Simulation summary

| crystal | symmetry | case | theory | DOS within ~0.4 eV of E_F [states/eV per atom] |
|---|---|---|---|---|
| cubic Mg7In | Fm-3m | lead-for-indium substitution, 1/8 substitution | r2SCAN+SOC | 0.378 |
| monoclinic Ti6C3N2 | C2/m | chlorine-for-carbon substitution (site 1 of 2), 1/9 substitution | optB88-vdW | 0.393 |